Computed values

formula  symmetry  method  remark  energy of formation [eV per atom]
shandite-type In$_2$Ni$_3$Se$_2$  -  r2SCAN+rVV10  -  -0.38
Ni$_2$NpGe$_2$  I4/mmm  r2SCAN  not the ground state; doubtful: it includes the strain energy of another functional's geometry  -0.55